Computed values

Crystal & Space group & System & Method & Remark & Result \\
\hline
aqueous cleavage of the Ge-O bond of Ge(GeH3)3-OH (a cluster model of germanium) by acid hydrolysis with H3O⁺ & - & 1 M etchant, 3 more waters treated explicitly, associative channel & LC-ωPBE-D3(BJ)/SMD//B3LYP-D4 & this method missed its lab check; the vibrations don't confirm a saddle & free-energy change from the separated reactants to the second transition state (Ge–O bond scission accompanied by hydrogen transfer) at 25 °C 31.5 kJ mol⁻¹ \\
3C-SiC & - & carbon antisite on the silicon site neighboring aluminum at the silicon position, lowest-energy structure taken separately for each charge & DD-r2SCAN & not checked against measurements & defect relaxation volume for q = 0 -5.9 Å3; minimum dE_f/dε over defect orientations for biaxial tensile strain in the (001) plane, charge state 0 78 meV/%; upper bound over defect orientations of the formation energy change per unit tensile biaxial strain in the (001) plane, defect charge 0 136 meV/%; lowest slope of formation energy vs. tensile strain among defect orientations, uniaxial stress along [110], charge 0 36 meV/%; strain derivative of the defect formation energy for uniaxial stress along [110] (tensile strain positive), charge state 0, maximum over defect orientations 88 meV/% \\
wurtzite ZnO & P63mc & interstitial Mg, charge +2, no free-carrier scattering, 1e20 defects/cm³ & r2SCAN + T-matrix and Boltzmann transport & this method missed its lab check on dopants that give free carriers; the defect's scattering is probably a little low; the longest shear waves are probably too slow; rough, as an atom is too loosely held to be harmonic & average defect scattering rate of 0.5 THz phonons from the force-constant difference alone 5.7 ns⁻¹; average defect scattering rate of 1 THz phonons from the force-constant difference alone 3.6 ns⁻¹ \\
amorphous In-Ga-Zn oxide (In:Ga:Zn = 2:1:3) & - & In atom (bonded to 5 O at 2.07 to 2.25 Å), defect-free, quenched sample 5 & HSE06 on r2SCAN geometries & such values missed their lab check, which had only other elements; a learned potential made the glass & C_Q(¹¹⁵In) 244 MHz \\
bilayer model 2 of a-SiO$_{2}$ on top of a-InGaZnO$_{4}$ & - & In atom (bonded to 4 O at 2.10 to 2.12 Å and 1 N at 2.13 Å; bonded to the added N; 0.1 Å into the amorphous InGaZnO4 from the interface) at an O vacancy with added N (charge -1; 1.7 Å into the amorphous SiO2 from the interface) in a stack & PBEsol ΔSCF on HSE06 geometries & atoms' shifts narrowly missed their lab check; one small model of the interface & In 3d binding energy shift relative to the average inside the defect-free amorphous InGaZnO$_{4}$ -0.17 eV; ΔE$_{init}$(In 3d) relative to the mean binding energy inside defect-free a-InGaZnO$_{4}$ -0.37 eV; screening contribution to the In 3d binding-energy shift with respect to the average inside the a-InGaZnO$_{4}$ without the defect 0.20 eV \\
CHCCHCHCHC* on Al/Ru-terminated RuAl(110) & - & - & optB88-vdW//rev-vdW-DF2 & the same calculation in rev-vdW-DF2 missed its lab check & formation energy ΔE$_{f}$ with respect to gaseous CH$_{4}$ and H$_{2}$ 5.67 eV \\
2H-WSe$_{2}$ (P63/mmc) with a substitutional Ti_W density of 6.7×10²⁰ cm⁻³ (4.17% of the W sublattice) & - & layered bulk, periodic dopants (q = 0), undoped r2SCAN+rVV10 cell, w/o SOC & r2SCAN on r2SCAN+rVV10 geometries & not checked against measurements & energy of the conduction valley at 0.25 along K→H above the CBM, undoped host 0.255 eV; Δ(E$_{valley}$ − E$_{CBM}$) on doping for the conduction valley at fraction 0.25 from K toward H 0.003 eV; E$_{VBM}$ − E$_{v}$(K) in the undoped host 0.225 eV; doping-induced change in the depth of the K valence valley below the VBM -0.047 eV \\
the gas-phase insertion CoCl2 + SiCl2 → Co(SiCl3)Cl & - & - & ωB97X-D3(BJ) & a ground state's spin is unsure & Δ$_{r}$S(298 K, 1 bar) -152.2 J/(mol K); zero-point energy correction to the reaction enthalpy 5.5 kJ mol⁻¹ \\
BN & F-43m & copper at the boron position, charge -1, spin 1/2, about Cs symmetry, nucleus: B with 4 N at 1.51 to 1.59 Å, 2.58 Å from the atom with the most spin, mean of 2 alike, the higher in isotropic coupling's size of 2 such & r2SCAN on HSE06 geometries & in a test radical the isotropic part was over 25% off the all-electron value & isotropic ¹¹B hyperfine coupling constant -4.66 MHz; axial part b of the boron-11 hyperfine tensor (where A∥ = a + 2b) 0.98 MHz \\
glassy In$_{2}$O$_{3}$ & - & O atom (neighbours In at 2.13 Å (which has 6 O), In at 2.15 Å (6 O), In at 2.21 Å (6 O), In at 2.46 Å (6 O)), no defects, quench #7, broadening = 1 eV, energy calibrated to expt. ZnO peak & r2SCAN with half a core hole & such values missed their lab check; a learned potential made the glass & X-ray absorption onset E$_{onset}$ at the O K edge (0.25 Mb criterion) 531.51 eV; intensity-weighted mean energy of the O K-edge absorption (528–548 eV) 538.30 eV; 1st peak energy in O K-XANES (of 2 peaks) 533.5 eV; energy position of oxygen K-edge XANES peak 2 of 2 538.9 eV \\
OH-terminated bixbyite Y$_{2}$O$_{3}$(111) with a bridging OH density of 3.1 nm⁻² & - & C atom (in C5HF6O2; bonded to H and 2 C) of reacted hexafluoroacetylacetone (enol) (split into C5HF6O2 (on Y) and H (on O)), θ = 0.52 nm⁻² & r2SCAN on r2SCAN+rVV10 geometries & other products may be lower & ground-state partial charge on C from Bader analysis 0.04 e \\
a-InGaZnO (In:Ga:Zn = 1:1:2) & - & O atom (bonded to 3 In and 1 Zn; to 3 In without the defect; 3.35 Å from the defect) at interstitial H (charge -1; as a hydroxyl; nearest metals Zn at 2.5 Å, Zn at 2.6 Å, Ga at 2.7 Å, In at 2.9 Å and Zn at 3.0 Å) & HSE06 on r2SCAN geometries & such values missed their lab check; a learned potential made the glass; metals trap two of the electrons, and in HSE06 such forms are almost never as stable as charge +1; includes a lasting rearrangement of the glass & ¹⁷O NMR quadrupolar coupling parameter C_Q 2.11 MHz \\
reaction Ta(Cp)* → Ta* + (Cp)* on Si-terminated TaSi2(10-12) precovered with 15.7 Si per nm² & - & 1.53 nm² surface supercell & RPBE//rev-vdW-DF2 & the surface itself rearranges; the layer rearranges into a lower form than its reference; an adsorbed state may be short-lived; the layer has a lower arrangement that the search missed; the layer is metastable; DFT didn't follow the whole path & reverse reaction barrier with respect to separately adsorbed products 1.97 eV \\
α-Al$_{2}$O$_{3}$ & R-3c & cobalt at the aluminum position, total magnetic moment 0 μB for q = 0 and 1 μB for q = -1, metastable configuration at q = -1 & HSE06 & a lower electronic state was found; a real capture probably passes through an excited state; such barriers missed their lab check, and real ones can be far lower & Marcus-theory energy barrier to electron capture, initial charge 0 1.27 eV; E$_{b}$,p (classical, CC diagram, q = -1 before capture) 1.22 eV; E$_{b}$ (Marcus), hole capture, q = -1 1.02 eV \\
V$_{2}$AlC & P6$_{3}$/mmc & B at a vacancy trap on the C sublattice, B at a site neighboring 6 V & r2SCAN & - & B LVM energy (lowest of 3 modes, fixed host) 81 meV; ħω_2 of B in the frozen host (ω$_{1}$ ≤ ω$_{2}$ ≤ ω$_{3}$) 89 meV; highest B vibrational frequency ħω in the rigid-lattice approximation 89 meV \\
non-crystalline Ga-Zn oxide of metal composition Ga:Zn = 2:1 & - & Ga atom (neighbours O at 1.84, 1.90 and 1.91 Å; H at 1.62 Å; nearest metal Ga at 2.86 Å; 1.62 Å from the defect) at an O vacancy holding one H (charge 0; as H on metal; the missing O was bonded to 2 Ga and 1 Zn; nearest metals Ga at 1.7 Å, Ga at 1.9 Å, Zn at 2.0 Å, Zn at 3.1 Å and Ga at 3.3 Å) & HSE06 on r2SCAN geometries & not checked against measurements; a learned potential made the glass; it may ionize in a larger cell; this method's Ga and In couplings were 30 to 70% too small in two measured radicals; the isotropic part lacks core polarization; this form is never the stable one in HSE06 & A$_{iso}$(⁶⁹Ga) -96.0 MHz; ⁶⁹Ga hyperfine tensor principal component with the smallest absolute value -77.0 MHz; principal ⁶⁹Ga HFCC (middle in magnitude) -105 MHz; ⁶⁹Ga HFC tensor principal value of greatest magnitude -107 MHz \\
tin interstitial in amorphous LaAlO$_{3}$ & - & averaged over cells with only the lowest-energy site of each counted & DD-PBE0 on r2SCAN geometries & not checked against measurements; a learned potential made the glass & (2+/4+) thermodynamic transition level above the valence band edge 2.94 eV; (+/2+) thermodynamic transition level above the valence band edge 4.16 eV; (0/+) thermodynamic transition level above the valence band edge 4.25 eV \\
3C-SiC (F-43m) with Cd on 3.12% of the Si sites (1.5×10²¹ cm⁻³) & - & periodic array of neutral dopants, at the undoped r2SCAN lattice, no spin-orbit coupling & TASK on r2SCAN geometries & not checked against measurements; the valence band edge is ill-defined & majority-spin VB edge shift (doped − undoped), lowest split level -0.396 eV; spectral weight, lowest split VBM level (majority spin) 45 %; doping-induced shift of the second-lowest level of the split valence band edge (majority spin) 0.278 eV; spectral weight of the next-to-lowest majority-spin level formed by the splitting of the top of the valence band 50 % \\
Ge(100)-(2×1):OH,H with one OH and one H per dimer and the OH groups aligned along one side of the row & - & reaction O-H* + SiH2Cl2 → O-SiH2Cl* + HCl (first ligand exchange), surface cell area 1.28 nm² & r2SCAN+rVV10 & not checked against measurements & E$_{ads}$ before reaction (negative = bound) -0.65 eV; overall reaction energy, from separated reactants to separated products -0.33 eV; ΔE$_{rxn}$ from the separated reactants to the separated products, at the most favourable site found -0.43 eV; reaction energy from separated reactants to adsorbed products, before desorption -0.80 eV; product desorption energy 0.47 eV \\
monolayer GaInSeTe$_{2}$ in the α-In$_{2}$Se$_{3}$ structure (bottom to top: Te-Ga-Se-In-Te) & - & vs. polar structure (tetrahedral metal below), oppositely polarized structure, lattice relaxed separately & r2SCAN+rVV10 & not checked against measurements; the gap closes away from the polar form, so it's sensitive to the k-mesh & energy relative to the polar form 545.57 meV per 5-atom cell \\
wurtzite-type AlN with yttrium on 16.7% of the cation sites, segregated to every second (0001) plane & - & stress-free conditions, Al$_{40}$Y$_{8}$N$_{48}$ computational cell, concerted polarization reversal of the whole cell via the layered hexagonal geometry & r2SCAN+rVV10 & not checked against measurements & ferroelectric switching barrier 263.2 meV per formula unit; E$_{reversed}$ − E$_{initial}$ (dopants fixed in place) -0.1 meV per formula unit \\
hydrogenated amorphous SiCN with 21 atomic percent hydrogen (simulated as Si$_{46}$N$_{32}$C$_{26}$H$_{28}$) & - & reaction Si-C + HCl → Si-Cl + H-C of one molecule with one Si-C bond, at one 1.96 Å bond picked for a low transition state and as typical, with the attacked Si bonded to 2 N and 2 C, and the leaving C to 1 H and 3 Si at angles of 106°, 114° and 120° to the bond & transition-state theory on r2SCAN+rVV10 & not checked against measurements; the glass is a bond-switching model; this glass's gap and easiest reactions may be those of defects; no tunnelling or back reaction & log10 of the rate constant in s⁻¹ from the pre-reaction complex at 400 °C 5.6; decadic logarithm of the rate in s⁻¹, normalised per bond, with the dissolved molecules in equilibrium with 1 bar of gas at 400 °C 2.7; log10 of the rate constant in s⁻¹ from the pre-reaction complex at 900 °C 8.6; decadic logarithm of the rate in s⁻¹, normalised per bond, with the dissolved molecules in equilibrium with 1 bar of gas at 900 °C 4.2 \\
α-quartz GeO$_{2}$ & P3$_{1}$21 & yttrium at the germanium position, spin state with total moment 1 μB for defect charge 0 and 0 μB for defect charge -1 & r2SCAN + one-dimensional multiphonon theory with HSE06 coupling & the same atoms are lower as another defect; one vibration describes it poorly; from an extrapolated curve; other routes probably dominate; near or past the s-wave limit, so it only shows fast capture; such values missed their lab check badly, and real capture can be far faster & σ$_{p}$(T = 300 K) for direct multiphonon capture of a hole at a defect of charge -1 7.8e-14 cm² \\
Cu/Ti(0001) (single adatom, B step, triangular microfacet) & - & - & RPBE & - & total-energy difference, adatom at the base of the step minus adatom on the terrace -0.322 eV \\